{"formula": "SnMgHo", "sg": "No. 139", "xc": "r2SCAN", "r2SCAN electron-phonon resistivity at room temperature in the lowest-resistivity direction [μΩ cm]": 19.60}
{"formula": "Na3Ti2O10P2F", "sg": "No. 42", "xc": "r2SCAN", "proportion of κ_L due to wave-like phonon tunnelling at room temperature (Boltzmann equation, r2SCAN) [%]": 24, "r2SCAN Boltzmann-transport lattice thermal conductivity anisotropy (highest/lowest direction) at room temperature": 1.80, "smallest eigenvalue of the κ_L tensor at room temperature (r2SCAN-BTE) [W/mK]": 1.38, "⟨Γ/ω⟩ (phonon BTE, r2SCAN, 300 K) [%]": 3.9, "lattice thermal conductivity along the most conductive direction at room temperature (BTE, r2SCAN) [W/mK]": 2.49, "Λ_50 at room temperature (phonon BTE, r2SCAN) [nm]": 3.5}
{"formula": "W4LuNa5O16", "sg": "No. 88", "xc": "r2SCAN", "magnetic moment per atom [μB per atom]": 0.00}
{"formula": "CaLi2TeBr2", "sg": "No. 139", "xc": "a learned potential, on a structure that the potential relaxed and DFT didn't", "MLIP-relaxed volume (no DFT relaxation) [Å³/atom]": 25.70, "MLIP formation energy (MLIP-relaxed structure, no DFT relaxation) [eV atom⁻¹]": -1.757, "ΔE_MLIP vs. competing phases (MLIP-relaxed, not DFT-relaxed) [meV/atom]": 73}
{"formula": "Si2B3O4N3", "sg": "No. 8", "xc": "r2SCAN", "V/N [Å³/atom]": 12.4}
{"formula": "LiCaBi", "sg": "Pnma", "xc": "r²SCAN+rVV10", "ΔH_f [eV atom⁻¹]": -0.97}
{"formula": "W2VKO9", "sg": "No. 35", "xc": "HSE06", "calculated min. direct gap [eV]": 3.46}
{"formula": "IrRuP", "sg": "No. 216", "xc": "r²SCAN, from the optical spectrum", "Drude plasma frequency [eV]": 8.24}
{"formula": "rhombohedral Al4C3", "sg": "R-3m", "expt.": "density 2.95 g/cm³ (D71)", "xc": "r2SCAN", "density ρ [g cm⁻³]": 2.98, "ΔE vs. competing phases [meV/atom]": -220, "atomisation energy per atom [eV atom⁻¹]": 5.54}
{"formula": "delafossite silver indium oxide", "sg": "No. 166", "xc": "r²SCAN+rVV10", "magnetic moment per atom [μB per atom]": 0.00}
{"formula": "sulvanite-type copper tantalum sulfide", "xc": "r2SCAN", "high-frequency dielectric constant ε_∞ (r2SCAN)": 5.97}
{"formula": "Os2SrGe2", "sg": "No. 139", "xc": "r2SCAN", "V/N [Å³/atom]": 19.1}